First-principles data

compound, case, theory, remark, bond length Cl-Si (to the surface) [Å], height above the adsorbate-free surface's top heavy atom [Å]
bare Si(100) slab with p(2×2) dimer buckling, "Cl atom (bonded to Si of the surface) of reacted TaCl5 (split into Cl4Ta (on Si) and Cl (on Si)), coverage = 0.85/nm2", r2SCAN+rVV10, other products may be lower, 2.08, 1.5